Calculated properties

Within r²SCAN, a neutral V_P center in WNiP (space group No. 189) (2d site at (1/3, 2/3, 0.5), P-rich limit) is found to have a defect formation energy of 1.9 eV.
S on O's site in As2O5 (space group P212121) (site 4a at 0.21 0.22 0.25) was studied in r2SCAN with HSE06 band edges, where its transition level above valence band (+1/0) equals 1.32 eV and its transition level below conduction band (+1/0) equals 2.44 eV.
Within r²SCAN, a (112)-oriented Fe8Al2Si surface (space group No. 12) (Fe8Al2Si-terminated, with Fe8Al2Si beneath) is found to have a tensile surface stress averaged over directions of 1.9 N/m.
A F_O center in ordered Mg0.5Hg0.5O (space group No. 166) was studied in r2SCAN with HSE06 band edges, where its transition level above valence band (+1/0) equals 2.02 eV, its transition level below conduction band (+1/0) equals 1.19 eV, its transition level above valence band (0/-1) equals 2.82 eV and its transition level below conduction band (0/-1) equals 0.39 eV.